tetragonal Sc2RuAgC (space group No. 123), Si_C, sublattice concentration 1/6 by r2SCAN+rVV10 => density of states within about 0.4 eV of the Fermi energy 0.519 states/eV per atom
trigonal MnTa2S4Se2 (space group No. 156), vanadium replacing tantalum (site 1 of 2), sublattice concentration 1/8 by r2SCAN+rVV10 (remark: not the ground state; doubtful: the cells may differ in a second way, such as a distortion that only some of them made, so their differences needn't come from the stated change) => density of states within about 0.4 eV of the Fermi energy 0.380 states/eV per atom, spin polarisation near the Fermi level 17.24 %, total magnetization of the cell 15.16 Bohr magnetons
cubic Ca2Ru2O7 (space group No. 227) by GGA-PBEsol (remark: doubtful: the cells may be in different spin or electronic states, so their differences needn't come from the stated change) => density of states within about 0.4 eV of the Fermi energy 0.648 states/eV per atom
orthorhombic Cu2GeSe3 (space group No. 44), Co_Cu, Co doping level: 10% by r²SCAN => density of states within about 0.4 eV of the Fermi energy 0.177 states/eV per atom, spin polarisation near the Fermi level -8.22 %, total magnetization of the cell 2.335 Bohr magnetons, max. atomic spin moment m_s 2.156 Bohr magnetons
Mn2CoGe (space group P4/mmm) by r²SCAN => density of states within about 0.4 eV of the Fermi energy 0.618 states/eV per atom, spin polarisation near the Fermi level -27.27 %, max. atomic spin moment m_s 2.861 Bohr magnetons
trigonal Co7Cu3 (space group No. 156) by HSE (remark: doubtful: the cell isn't fully relaxed) => density of states within about 0.4 eV of the Fermi energy 0.301 states/eV per atom, spin polarisation near the Fermi level -23.28 %, max. atomic spin moment m_s 2.155 Bohr magnetons
TaNb2CrN2 (space group P4/nmm), Mn substituting for Cr, 1 in 8 by r²SCAN => density of states within about 0.4 eV of the Fermi energy 0.499 states/eV per atom
tetragonal BaTaRuAs2 (space group No. 119), Al_As, sublattice concentration 1/10 by HSE => density of states within about 0.4 eV of the Fermi energy 0.297 states/eV per atom
orthorhombic LaYNiCu (space group No. 38), V_Y×, 24 atoms per supercell by LDA => density of states within about 0.4 eV of the Fermi energy 0.829 states/eV per atom
triclinic KRb2Pb2Cl8 (space group No. 2) by r²SCAN (remark: doubtful: the average over energy may be far from the value at the Fermi level itself, and can even change the other way) => density of states within about 0.4 eV of the Fermi energy 0.277 states/eV per atom
monoclinic K2IrBr6 (space group No. 12), Br_Ir×, 36 atoms per supercell by GGA-PBEsol => density of states within about 0.4 eV of the Fermi energy 0.511 states/eV per atom, spin polarisation near the Fermi level -1.61 %, max. atomic spin moment m_s 0.054 Bohr magnetons
rhombohedral LiIrBi2O6 (space group No. 146), Te_Bi (site 1 of 2), sublattice concentration 1/8 by HSE (remark: doubtful: it relaxed to a cell whose proportions differ from the given one's by over 8%) => density of states within about 0.4 eV of the Fermi energy 0.079 states/eV per atom